At the r2SCAN meta-GGA level, Mg2Pd6B (P4/mmm) shows a CIELAB lightness L* of 83, a CIE a* of 0.00, a yellowness (b*) of 4 and a CIE 1976 a,b chroma of 4.
According to r2SCAN meta-GGA, hexagonal Ho3Rh9Sn3Si2 (holmium rhodium tin silicide) (P-62m) has a CIELAB lightness L* of 78, a CIE a* of -1, a yellowness (b*) of 5 and a CIE 1976 a,b chroma of 6.
At the r2SCAN meta-GGA level, cubic Sc7In intermetallic (Fm-3m) shows a CIELAB lightness L* of 77, a CIE a* of 3, a yellowness (b*) of 10 and a CIE 1976 a,b chroma of 10.
At the r2SCAN meta-GGA level, monoclinic V2RuGe (vanadium ruthenium germanide) (P2_1/m) shows a CIELAB lightness L* of 81, a CIE a* of 0.00, a yellowness (b*) of 0.00 and a CIE 1976 a,b chroma of 0.00.
At the r2SCAN meta-GGA level, tetragonal Sc2CoAl8 intermetallic (P4/mmm) shows a CIELAB lightness L* of 80, a CIE a* of -1, a yellowness (b*) of 1 and a CIE 1976 a,b chroma of 2.
At the r2SCAN meta-GGA level, Pd7Bi (Fm-3m) shows a CIELAB lightness L* of 83, a CIE a* of 3, a yellowness (b*) of 3 and a CIE 1976 a,b chroma of 4.
At the r2SCAN meta-GGA level, cubic PdAlSi (palladium aluminum silicide) (F-43m) shows a CIELAB lightness L* of 58, a CIE a* of 31, a yellowness (b*) of -11 and a CIE 1976 a,b chroma of 32.
At the r2SCAN meta-GGA level, orthorhombic MoRuP shows a CIELAB lightness L* of 81, a CIE a* of -1, a yellowness (b*) of 2 and a CIE 1976 a,b chroma of 2.
At the r2SCAN meta-GGA level, orthorhombic Zr2MoGe6 (zirconium molybdenum germanide) (C222) shows a CIELAB lightness L* of 80, a CIE a* of -1, a yellowness (b*) of 0.00 and a CIE 1976 a,b chroma of 1.
According to r2SCAN meta-GGA, tetragonal VFe9Al2 intermetallic (P4/mmm) has a CIELAB lightness L* of 83, a CIE a* of 1, a yellowness (b*) of 3 and a CIE 1976 a,b chroma of 3.
According to r2SCAN meta-GGA, Y2TaNi9 (P4/mmm) has a CIELAB lightness L* of 82, a CIE a* of 2, a yellowness (b*) of 1 and a CIE 1976 a,b chroma of 2.
According to r2SCAN meta-GGA, anti-ThCr2Si2-type Ho2BiO2 has a CIELAB lightness L* of 72, a CIE a* of 18, a yellowness (b*) of 47 and a CIE 1976 a,b chroma of 51.
According to r2SCAN meta-GGA, orthorhombic Sc5Sb4Se (Immm) has a CIELAB lightness L* of 71, a CIE a* of -1, a yellowness (b*) of 0.00 and a CIE 1976 a,b chroma of 1.
At the r2SCAN meta-GGA level, rhombohedral PdPt3Ga4 intermetallic (R3) shows a CIELAB lightness L* of 78, a CIE a* of -6, a yellowness (b*) of 2 and a CIE 1976 a,b chroma of 6.
According to r2SCAN meta-GGA, Ti2Cr3Fe (R-3m) has a CIELAB lightness L* of 83, a CIE a* of 1, a yellowness (b*) of 3 and a CIE 1976 a,b chroma of 3.
At the r2SCAN meta-GGA level, cubic HfTiIrPd intermetallic (F-43m) shows a CIELAB lightness L* of 71, a CIE a* of 6, a yellowness (b*) of 20 and a CIE 1976 a,b chroma of 21.
At the r2SCAN meta-GGA level, monoclinic Pt2PdIn intermetallic (P2_1/m) shows a CIELAB lightness L* of 81, a CIE a* of 2, a yellowness (b*) of 4 and a CIE 1976 a,b chroma of 4.
At the r2SCAN meta-GGA level, LaNiSi2 (Cmcm) shows a CIELAB lightness L* of 74, a CIE a* of 1, a yellowness (b*) of 3 and a CIE 1976 a,b chroma of 3.
According to r2SCAN meta-GGA, orthorhombic Ti2Cu3Al3 intermetallic (Pmmm) has a CIELAB lightness L* of 73, a CIE a* of 0.00, a yellowness (b*) of 1 and a CIE 1976 a,b chroma of 1.
According to r2SCAN meta-GGA, tetragonal ScTi2TaC4 (scandium titanium tantalum carbide) (I4/mmm) has a CIELAB lightness L* of 73, a CIE a* of -1, a yellowness (b*) of 3 and a CIE 1976 a,b chroma of 3.
At the r2SCAN meta-GGA level, tetragonal MgAg2Ga intermetallic (P4/mmm) shows a CIELAB lightness L* of 86, a CIE a* of 1, a yellowness (b*) of -1 and a CIE 1976 a,b chroma of 2.
At the r2SCAN meta-GGA level, triclinic Ti2Ta4Nb intermetallic (P-1) shows a CIELAB lightness L* of 75, a CIE a* of 4, a yellowness (b*) of 1 and a CIE 1976 a,b chroma of 4.
According to r2SCAN meta-GGA, tetragonal Y2RuIn intermetallic (P4/mmm) has a CIELAB lightness L* of 76, a CIE a* of 0.00, a yellowness (b*) of 1 and a CIE 1976 a,b chroma of 1.
At the r2SCAN meta-GGA level, monoclinic La3Au4Ga7 intermetallic (C2/m) shows a CIELAB lightness L* of 83, a CIE a* of 1, a yellowness (b*) of 5 and a CIE 1976 a,b chroma of 5.
According to r2SCAN+rVV10, orthorhombic In3Te (indium telluride) (Imma) has a CIELAB lightness L* of 85, a CIE a* of -1, a yellowness (b*) of -2 and a CIE 1976 a,b chroma of 3.
At the r2SCAN meta-GGA level, orthorhombic Ba2PtAg intermetallic (Amm2) shows a CIELAB lightness L* of 69, a CIE a* of 4, a yellowness (b*) of -1 and a CIE 1976 a,b chroma of 4.
According to r2SCAN meta-GGA, rock-salt thulium monosulfide has a CIELAB lightness L* of 92, a CIE a* of -4, a yellowness (b*) of 23 and a CIE 1976 a,b chroma of 24.
At the r2SCAN meta-GGA level, orthorhombic CaCu5Ga7 intermetallic (Imm2) shows a CIELAB lightness L* of 87, a CIE a* of -1, a yellowness (b*) of 2 and a CIE 1976 a,b chroma of 3.
According to r2SCAN meta-GGA, tetragonal Ca2PdAu3Ga4 intermetallic (P-4m2) has a CIELAB lightness L* of 88, a CIE a* of -3, a yellowness (b*) of 7 and a CIE 1976 a,b chroma of 8.
At the r2SCAN meta-GGA level, Y2PdGe3 (Pmm2) shows a CIELAB lightness L* of 77, a CIE a* of 0.00, a yellowness (b*) of 2 and a CIE 1976 a,b chroma of 2.
At the r2SCAN meta-GGA level, Sc6Al2CO (Fm-3m) shows a CIELAB lightness L* of 78, a CIE a* of -2, a yellowness (b*) of 1 and a CIE 1976 a,b chroma of 2.
At the r2SCAN meta-GGA level, PuIn (P4/mmm) shows a CIELAB lightness L* of 81, a CIE a* of 0.00, a yellowness (b*) of 2 and a CIE 1976 a,b chroma of 2.